Calculated properties

HSE06 hybrid DFT run on BaYCuS3 (Cmcm), (011) slab, Cu termination above S, from the bulk band edges finished: VBM depth below vacuum = 5.92 eV
r2SCAN meta-GGA run on AgZnGaS3 (Cm), (010) slab, AgZnGaS3 termination above AgZnGaS3, from the bulk band edges finished: VBM depth below vacuum = 5.64 eV